compound  symmetry  method  result
ZnC4N2F18As2  #14  r²SCAN+rVV10  average QTAIM atomic volume of Zn 8.7 Å^3; average QTAIM atomic volume of C 5.6 Å^3; average QTAIM atomic volume of As 5.0 Å^3; average QTAIM atomic volume of N 16.9 Å^3; average QTAIM atomic volume of F 14.9 Å^3
Ag2Pd5Cr  #139  r²SCAN  average QTAIM atomic volume of Cr 10.7 Å^3; average QTAIM atomic volume of Pd 16.2 Å^3; average QTAIM atomic volume of Ag 15.6 Å^3
Ca2RhIrSn4  Amm2  r²SCAN  average volume per atom 22.2 Å³ per atom
W2AcCsO7  #123  r²SCAN+U shifted to the HSE06 gap  long-wavelength index of refraction 2.16; clamped-ion dielectric permittivity ε(∞) 4.67; index of refraction at 589 nm 2.31; long-wavelength Δn 0.006; birefringence Δn at 589 nm 0.114; energy at which direct absorption first reaches 1 per micrometre 2.04 eV
Cu2Sr3O6  #139  r²SCAN  Pugh ratio (K/G) 1.92; longitudinal wave velocity 6.02 km s⁻¹; vt 3.33 km s⁻¹; average elastic wave velocity vm 3.71 km s⁻¹; T_Debye 466 K; theoretical minimum κL 1.3 W/m-K
Al5Ga2Ca2  #123  r²SCAN  plasma frequency ωp 5.25 eV; r.m.s. Fermi speed 8.29 ×10⁵ m/s; ρλ 15.5 ×10⁻¹⁶ Ω m²; ωp,min 3.90 eV; plasma frequency along the direction where it is highest 5.80 eV; ρ0λ along the best axis 13.0 ×10⁻¹⁶ Ω m²
CrAg6SiO8  #141  r²SCAN  mean net atomic charge of Ag from Bader analysis 0.65 e; mean net atomic charge of Cr from Bader analysis 2.14 e; mean net atomic charge of Si from Bader analysis 3.29 e; mean net atomic charge of O from Bader analysis -1.16 e
TiWC2  R-3m  r²SCAN  mean imaginary part of the interband dielectric function from 800 to 2500 nm 46